First-principles data

Compound & Case & Theory & Remark & Band position (harmonic approximation) [cm-1] \\
\hline
a-SiO$_2$ surface at a coverage of 4.1 OH/nm² & band of the symmetric C-H stretch of CH3 bonded to C (one mode per cell) at the reacting site after the step O-H* + O-Si(nPr)Cl2* → (O)2Si(nPr)Cl* + HCl (earlier: Si(nPr)Cl3 binds at O-H and loses Cl as HCl), 1.5 nm² supercell & rev-vdW-DF2 & such values missed their lab check in r2SCAN+rVV10; one small patch, and a learned potential made the glass; the product may have lower forms & 2936 \\